DFT results

Crystal & Space group & Case & Functional & Remark & Result \\
\hline
tetragonal Rb$_{2}$TeO$_{2}$F$_{4}$ & I4/m & -0.8% uniaxial strain along [001] & DFT (r2SCAN) & - & softest optical mode frequency at q = 0 (negative if unstable) 56.79 cm^-1; mean electronic dielectric constant ε$_{∞}$ 2.120; polarization-averaged long-wavelength refractive index 1.456; extraordinary minus ordinary refractive index 0.044 \\
Hg2Be4S3Se3 & P3m1 & - & PET-MAD-S 1.6 (machine-learned potential) & - & softest optical mode frequency at q = 0 (negative if unstable) 25.33 cm^-1 \\
trigonal Rh$_{9}$CrTa$_{2}$ & P$\bar{3}$m1 & - & PET-OMat-S (machine-learned potential) & - & softest optical mode frequency at q = 0 (negative if unstable) 97.57 cm^-1 \\
gamma′-AlNi$_{3}$ & - & +2.4% biaxial strain in the (110) plane & SevenNet-l3i5 (machine-learned potential) & - & softest optical mode frequency at q = 0 (negative if unstable) 173.4 cm^-1 \\
cubic Ru$_{2}$Ge & Fm$\bar{3}$m & - & PET-MAD-S 1.6 (machine-learned potential) & - & softest optical mode frequency at q = 0 (negative if unstable) 147.5 cm^-1 \\
monoclinic Ta$_{2}$Ca$_{3}$O$_{8}$ & C2/m & - & DFT-PBEsol & - & softest optical mode frequency at q = 0 (negative if unstable) 51.49 cm^-1; mean electronic dielectric constant ε$_{∞}$ 3.631; polarization-averaged long-wavelength refractive index 1.905 \\
monoclinic Mg$_{3}$LiRbO$_{4}$ & Cm & - & DFT-PBEsol & - & softest optical mode frequency at q = 0 (negative if unstable) 95.81 cm^-1; mean electronic dielectric constant ε$_{∞}$ 3.183; polarization-averaged long-wavelength refractive index 1.784 \\
tetragonal Zn$_{2}$Sr$_{2}$OSe$_{2}$F$_{2}$ & I4/mmm & - & r2SCAN+D4 & - & softest optical mode frequency at q = 0 (negative if unstable) -30.63 cm^-1; mean electronic dielectric constant ε$_{∞}$ 4.717; polarization-averaged long-wavelength refractive index 2.172; extraordinary minus ordinary refractive index -0.217 \\
cubic SnAgPdHf & F$\bar{4}$3m & - & DFT-PBEsol & - & softest optical mode frequency at q = 0 (negative if unstable) 96.12 cm^-1 \\
rhombohedral InScSSe & R3m & - & SevenNet-0 (machine-learned potential) & - & softest optical mode frequency at q = 0 (negative if unstable) 43.40 cm^-1 \\
SrO4Br2 & Ccce & - & PET-OMAD-S+D3(BJ) (machine-learned potential) & - & softest optical mode frequency at q = 0 (negative if unstable) 62.70 cm^-1 \\
orthorhombic CuCo$_{2}$Mg$_{3}$ & Cmmm & - & DFT (r2SCAN) & - & softest optical mode frequency at q = 0 (negative if unstable) 82.41 cm^-1 \\
orthorhombic Sn$_{2}$BaF$_{6}$ & Immm & - & DFT-PBEsol & - & softest optical mode frequency at q = 0 (negative if unstable) -77.94 cm^-1; mean electronic dielectric constant ε$_{∞}$ 3.315; polarization-averaged long-wavelength refractive index 1.821 \\
ε1-Cu3Ge & Pmmn & +3% biaxial strain in the (010) plane & DFT (r2SCAN) & - & softest optical mode frequency at q = 0 (negative if unstable) 88.59 cm^-1 \\
tetragonal ordered Ta$_{0.5}$Nb$_{0.5}$Mn & P4/mmm & on the lattice of HfNbMn2 & DFT (r2SCAN) & - & softest optical mode frequency at q = 0 (negative if unstable) 107.5 cm^-1 \\
trigonal MoTiCN & P31m & - & DFT-PBEsol & - & softest optical mode frequency at q = 0 (negative if unstable) 174.1 cm^-1; ρ$_{ab}$ (phonon-limited, 300 K) 121.6 μΩ·cm; c-axis electron-phonon resistivity at 300 K 64.30 μΩ·cm; λ 0.858; electron mean free path at 300 K 2.085 nm \\
tetragonal Sn$_{2}$Au$_{2}$Ba & I4/mmm & - & hybrid DFT (HSE06) & - & softest optical mode frequency at q = 0 (negative if unstable) 46.15 cm^-1 \\
RhSb & P63/mmc & - & BEEF-vdW & - & softest optical mode frequency at q = 0 (negative if unstable) 93.10 cm^-1 \\
Pb3SnO & Pm-3m & - & DFT (r2SCAN) & - & softest optical mode frequency at q = 0 (negative if unstable) -49.92 cm^-1 \\
orthorhombic Pd$_{2}$Nb$_{5}$Hf & Immm & +2% biaxial strain in the (100) plane, other dimensions held & DFT (r2SCAN) & - & softest optical mode frequency at q = 0 (negative if unstable) 54.37 cm^-1 \\
ZnIn2SnN4 & I-4 & - & N12 & - & softest optical mode frequency at q = 0 (negative if unstable) 127.9 cm^-1 \\
Ba2SrRuO6 & I4/m & -1.5% biaxial strain in the (001) plane & DFT-PBEsol & not the ground state & softest optical mode frequency at q = 0 (negative if unstable) 65.99 cm^-1 \\
SnGe3O6 & R3 & at 1.5 GPa & r2SCAN+rVV10 & - & softest optical mode frequency at q = 0 (negative if unstable) 132.9 cm^-1 \\
orthorhombic Au$_{5}$Mo & Cmmm & - & DFT (r2SCAN) & not the ground state & softest optical mode frequency at q = 0 (negative if unstable) 59.40 cm^-1 \\